First-principles data

Within r²SCAN, a Zn atom (bonded to 4 O; to 5 O without the defect; 1.74 Å from the defect) at an O vacancy (charge 0; the missing O was bonded to 1 In, 1 Ga and 1 Zn; nearest metals Ga at 1.5 Å, Zn at 1.7 Å, In at 2.1 Å, Ga at 2.8 Å and Ga at 3.3 Å) in low-density amorphous InGaZnO4 (5.53 g/cm³) (remark: not checked against measurements; a learned potential made the glass; with the core hole its sign may differ) is found to have an initial-state Zn 1s binding-energy shift (relative to its element's mean in the defect-free film) of 0.61 eV and an initial-state Zn 1s binding-energy shift (relative to the same atom without the defect) of 0.88 eV.